DFT results

formula; space group; case; theory; remark; result; experimental value
Pt7In; #225; tin substituting for indium (Sn_In), 1 of 4 replaced; r²SCAN; -; average DOS within approximately ±0.4 eV of the Fermi level 0.982 states/eV per atom; -
Pt8In; #139; (100) face, thickness t = 16.8 Å; r2SCAN+SOC; -; E_vac − E_F 5.15 eV; -
Ba2CdZnO2S2; #156; (11-20) face, thickness t = 6.1 Å; r2SCAN+rVV10; -; surface energy γ 0.68 J/m²; -
Ir2RhNiAl4; #99; neutral iridium-on-nickel antisite defect (Ir_Ni), 32-atom supercell, referenced to the pure elements; MACE-MPA-0 (machine-learned potential); -; energy of formation -0.56 eV; -
Ca3AlO; #221; -; r²SCAN; -; average DOS within approximately ±0.4 eV of the Fermi level 0.524 states/eV per atom; -
Te2As2S; #2; isolated sheet, 1L; mBEEF; -; ionisation energy 5.49 eV; -
Ag2CdGeS4; #31; bismuth substituting for cadmium (Bi_Cd), 1 of 4 replaced; HSE; -; "theoretical widest gap in the density of states around E_F 0.930 eV; theoretical highest occupied to lowest unoccupied eigenvalue gap 0.863 eV; total spin magnetic moment of the cell 1 Bohr magnetons; maximum local spin moment 0.309 Bohr magnetons"; undoped Ag2CdGeS4 (orthorhombic, Pna2_1, Pna21): band gap 2.32 eV
Y2Pt3ZnGa4; #21; copper substituting for platinum (Cu_Pt) (4-fold site), 1 of 9 replaced; r2SCAN+rVV10; -; average DOS within approximately ±0.4 eV of the Fermi level 0.467 states/eV per atom; -
FeCo2PtNi4; Pmmm; Mn substituting for Fe, 1 in 4; r²SCAN; doubtful: it includes the strain energy of another functional's geometry; energy of substitution -0.08 eV; -
Lu2BiO2; -; (101)-oriented slab, around 7 Å in thickness, indices relative to the ordered structure's axes, outermost Lu exchanged for Y; HSE12+SOC; doubtful; E_vac − E_F 2.45 eV; -
CaMgSbI; #166; isolated sheet, 2-layer; r2SCAN+D3(BJ)-ATM+SOC; -; hole effective mass m_h* harmonically averaged over directions 0.285 m_e; -
SrZrPI; #160; -; r²SCAN; -; "lattice parameter a 4.101 Å; c-axis lattice parameter 22.75 Å"; -
Cu2Cr3TaS8; #10; aluminum substituting for chromium (Al_Cr) (site 2 of 2), 1 of 6 replaced; HISS; not the ground state; "total spin magnetic moment of the cell 15 Bohr magnetons; maximum local spin moment 2.930 Bohr magnetons"; -
Pd5Sn; #12; (100) face, thickness t = 4.1 Å; r²SCAN; -; average DOS within approximately ±0.2 eV of the Fermi level 1.119 states/eV per atom; -
ordered Cd0.8Zn0.2S; #160; (11-20) face, thickness t = 8.1 Å; HSE; -; theoretical minimum direct energy gap 2.761 eV; -
gamma-H4NBr; #129; isolated sheet, 2-layer; r2SCAN+D3(BJ); -; electron affinity (EA) 2.41 eV; -